{"formula": "wurtzite Al0.75Sc0.25N with Ge on 6.25% of the cation sites and compensating vacancies on 2.08% of the cation sites", "case": "stress-free, one quasi-random Al32Sc12Ge3N48 cell", "xc": "hybrid DFT (HSE06)", "static permittivity perpendicular to c (at fixed strain)": 9.14, "static permittivity along c (at fixed strain)": 12.00}
{"formula": "Cd-substituted wurtzite ZnO (16.7% cation-site substitution)", "case": "no applied stress, one SQS realization with cell contents Zn40Cd8O48", "xc": "DFT (PBEsol)", "remark": "not checked against measurements; the gap is narrow, which makes responses unsure", "static permittivity perpendicular to c (at fixed strain)": 11.22, "static permittivity along c (at fixed strain)": 11.97}